Computed values

amorphous Ga-Zn oxide (Ga:Zn = 2:1), Ga atom (bonded to 4 O at 1.81 to 1.87 Å) (the 2nd highest in coupling of 4 such), defect-free, quenched sample 6 by LAK on r2SCAN geometries (remark: such values missed their lab check; a learned potential made the glass) -> ⁷¹Ga quadrupole coupling constant (C_Q) -13.4 MHz
amorphous indium-gallium oxide (1:5 In:Ga), Ga atom (bonded to 4 O; 3.65 Å from the defect) at an O vacancy holding two H (charge +2; as one H on metal and a hydroxyl; the missing O was bonded to 3 Ga; nearest metals Ga at 1.9 Å, Ga at 2.2 Å, Ga at 2.3 Å, In at 3.5 Å and Ga at 3.7 Å) by r²SCAN (remark: such values missed their lab check; a learned potential made the glass) -> ⁷¹Ga quadrupole coupling constant (C_Q) 24.8 MHz, η (EFG) 0.75
amorphous gallium-zinc oxide (5:1 Ga:Zn), Ga atom (bonded to 4 O; 3.10 Å from the defect) at an O vacancy (charge +2; the missing O was bonded to 3 Ga; nearest metals Ga at 1.9 Å, Ga at 2.8 Å, Ga at 2.9 Å, Ga at 3.1 Å and Ga at 3.6 Å) by LAK on r2SCAN geometries (remark: such values missed their lab check; a learned potential made the glass; includes a lasting rearrangement of the glass; the sign means little, as η is near 1) -> ⁷¹Ga quadrupole coupling constant (C_Q) -26.8 MHz
amorphous In-Ga-Zn-O (In:Ga:Zn = 1:4:1), Ga atom (bonded to 4 O; 3.47 Å from the defect) at an O vacancy (charge 0; the missing O was bonded to 3 Ga; nearest metals Ga at 1.4 Å, Ga at 1.7 Å, Ga at 2.4 Å, Ga at 3.5 Å and In at 3.6 Å) by r²SCAN (remark: such values missed their lab check; a learned potential made the glass) -> ⁷¹Ga quadrupole coupling constant (C_Q) -11.6 MHz, η (EFG) 0.67